Q: What does r²SCAN+rVV10 give for a sheet of BSe (two layers, parallel, Se over B)?
A: The electron affinity χ is 3.05 eV.